compound, space group, functional, birefringence, refractive index
K2Na(BF4)3, P213, "r2SCAN, of the electrons alone, at long wavelengths", 0.000, 1.287
thorium titanate (ThTi₂O₆), "P-31m, trigonal", "HSE06, of the electrons alone, at long wavelengths", 0.134, 2.170
TaO₄Cl, "C2/m, monoclinic", "r2SCAN, of the electrons alone, at long wavelengths", 0.520, 2.013
PdRuP₄, "P2₁, monoclinic", "r2SCAN, of the electrons alone, at long wavelengths", 0.109, 4.955